We ran ωB97X-D3(BJ) on gaseous Zr(NMe2)(OH)2⁻ (singlet, anion of: (dimethylamido)dihydroxozirconium) (remark: more diffuse functions might bind the anion more) and found that its zero-point energy correction is 2.847 eV. We ran ωB97X-D3(BJ) on gaseous MoCl6⁺ (doublet, rearranged, cation of: molybdenum hexachloride) and found that its zero-point energy correction is 0.229 eV, its smallest harmonic wavenumber is 46 cm⁻¹ and its highest harmonic frequency ω_max is 586 cm⁻¹. When gaseous AlMe3(SMe2)⁻ (doublet, in loosely held pieces, anion of: (dimethyl sulfide)trimethylaluminium) is calculated with ωB97X-D3(BJ), the zero-point energy correction is 4.791 eV. When gaseous HfF2(NH2)⁻ (singlet, anion of: amidodifluorohafnium) is calculated with ωB97X-D3(BJ), the zero-point energy correction is 0.701 eV, the smallest harmonic wavenumber is 62 cm⁻¹ and the highest harmonic frequency ω_max is 3629 cm⁻¹. When gaseous AlH3(AsH3) (name: (arsine)trihydridoaluminium) is calculated with ωB97X-D3(BJ), the zero-point energy correction is 1.222 eV, the smallest harmonic wavenumber is 114 cm⁻¹ and the highest harmonic frequency ω_max is 2344 cm⁻¹. When gaseous GaCl(NMe3)⁻ (doublet, anion of: chloro(trimethylamine)gallium) is calculated with ωB97X-D3(BJ) (remark: more diffuse functions might bind the anion more; the ion is at best metastable), the zero-point energy correction is 3.347 eV. We ran ωB97X-D3(BJ) on gaseous ReCl2⁻ (quintet, anion of: rhenium dichloride) and found that its zero-point energy correction is 0.052 eV. When gaseous SiF3(dmp) (name: (3-dimethylaminopropyl)trifluorosilane) is calculated with ωB97X-D3(BJ), the zero-point energy correction is 4.926 eV. When gaseous BH3(NMe3)⁺ (doublet, cation of: trihydrido(trimethylamine)boron) is calculated with ωB97X-D3(BJ), the zero-point energy correction is 4.165 eV. We ran ωB97X-D3(BJ) on gaseous SiMe3(tBu) (name: (tert-butyl)trimethylsilane) and found that its zero-point energy correction is 6.364 eV. We ran ωB97X-D3(BJ) on gaseous GaH3(SMe2)⁻ (doublet, in loosely held pieces, anion of: (dimethyl sulfide)trihydridogallium) (remark: the ion is at best metastable) and found that its zero-point energy correction is 2.569 eV. When gaseous W(NtBu)(NMe2) (name: (tert-butylimido)(dimethylamido)tungsten) is calculated with ωB97X-D3(BJ) (remark: a ground state's spin is unsure), the zero-point energy correction is 5.679 eV. We ran ωB97X-D3(BJ) on gaseous Pd(PF3)2⁻ (doublet, anion of: bis(trifluorophosphine)palladium) and found that its zero-point energy correction is 0.515 eV. When gaseous TiOI2 (name: diiodooxotitanium) is calculated with ωB97X-D3(BJ), the zero-point energy correction is 0.127 eV. When gaseous Ir(CO)(NH3)⁻ (singlet, anion of: ammine(carbonyl)iridium) is calculated with ωB97X-D3(BJ), the zero-point energy correction is 1.242 eV, the smallest harmonic wavenumber is 88 cm⁻¹ and the highest harmonic frequency ω_max is 3592 cm⁻¹. We ran ωB97X-D3(BJ) on gaseous MoCpMe⁻ (doublet, anion of: (cyclopentadienyl)(methyl)molybdenum) and found that its zero-point energy correction is 3.275 eV. When gaseous BMe(AsH3) (name: (arsine)(methyl)boron) is calculated with ωB97X-D3(BJ) (remark: a ground state's spin is unsure), the zero-point energy correction is 1.642 eV. We ran ωB97X-D3(BJ) on gaseous AlBr3(NCMe) (name: (acetonitrile)tribromoaluminium) and found that its zero-point energy correction is 1.400 eV. We ran ωB97X-D3(BJ) on gaseous HfF3(NH3)⁻ (singlet, anion of: amminetrifluorohafnium) and found that its zero-point energy correction is 1.145 eV, its smallest harmonic wavenumber is 64 cm⁻¹ and its highest harmonic frequency ω_max is 3638 cm⁻¹. We ran ωB97X-D3(BJ) on gaseous Si(vinyl)F (name: fluoro(vinyl)silicon) and found that its zero-point energy correction is 1.218 eV, its smallest harmonic wavenumber is 93 cm⁻¹ and its highest harmonic frequency ω_max is 3208 cm⁻¹. We ran ωB97X-D3(BJ) on gaseous SiI (name: iodosilylidyne radical) and found that its zero-point energy correction is 0.024 eV and its harmonic frequency is 385 cm⁻¹. When gaseous Te(NMe2)(OH)⁺ (doublet, cation of: (dimethylamido)(hydroxo)tellurium) is calculated with ωB97X-D3(BJ), the zero-point energy correction is 2.614 eV. We ran ωB97X-D3(BJ) on gaseous GeFCl2⁺ (singlet, cation of: dichlorofluorogermyl radical) and found that its zero-point energy correction is 0.151 eV. When gaseous NiH (name: nickel monohydride) is calculated with ωB97X-D3(BJ), the zero-point energy correction is 0.117 eV and the harmonic frequency is 1882 cm⁻¹.